Computed values

formula, space group, case, method, volume per atom [Å³/atom]
HfV2N, P4/nmm, -, PET-OMat-S (machine-learned potential), 12.9
Ta₂V₄FeIr intermetallic, Pm, uniaxial strain ε = -0.5% along [010], r2SCAN, 14.2
MgPbBi₂ intermetallic, P4/mmm, -, LDA, 27.5
Nb₃VCr₂Co₂ intermetallic, Pmm2, -, PBEsol, 13.5